Formula	Functional	Remark	Result
P63/mcm Y5Ge3(10-10) on I4/m Ti4O5(100)	r2SCAN+rVV10	-	separation work 2.40 J/m2; minimum atom–atom distance between film and substrate 2.22 Å; contact potential 0.28 eV
Fm-3m Cu(111) on P42/mnm ZnF2(110)	r2SCAN+rVV10 with HSE06 band edges	this method failed a lab check: a barrier's change between two metals on one substrate	φ_Bn 1.61 eV; φ_Bp 4.54 eV